Q: What does r2SCAN molecular dynamics give for the recoil ejection of H from the surface of F- and NH-bearing β-Si3N4(0001) (6.0 and 6.0 per nm² respectively) (kick 50° from the outward normal at a random open azimuth to the H atom, which has 1 H-N bond to the surface and lies 0.45 Å below the highest atom, 1.50 nm² cell at 0 K, one trajectory after a recoil of 7.674 eV)?
A: The local magnetic moment in the atomic spheres of the H at 2.5 fs is 0.00 μB, the local magnetic moment in the atomic spheres of the H at 14.07 fs is 0.37 μB, the local magnetic moment in the atomic spheres of the H at 23.62 fs is 0.11 μB, the local magnetic moment in the atomic spheres of the H at 29.57 fs is 0.32 μB, the local magnetic moment in the atomic spheres of the H at 34.5 fs is 0.38 μB and the local magnetic moment in the atomic spheres of the H at 39.26 fs is 0.38 μB.

Q: What does r2SCAN molecular dynamics give for the recoil ejection of H from the surface of H-passivated Si(100)-2×1 (one H on every dimer atom) after an uptake of 1.7 HCl/nm² (H atom 0.56 Å below the topmost atom, with 1 H-Si bond to the surface, 3.701 eV recoil along the outward surface normal, 1.18 nm² cell, 0 K, single trajectory)?
A: The local magnetic moment in the atomic spheres of the H at 2.14 fs is 0.00 μB, the local magnetic moment in the atomic spheres of the H at 4.95 fs is 0.00 μB, the local magnetic moment in the atomic spheres of the H at 9.2 fs is 0.32 μB and the local magnetic moment in the atomic spheres of the H at 15.3 fs is 0.36 μB.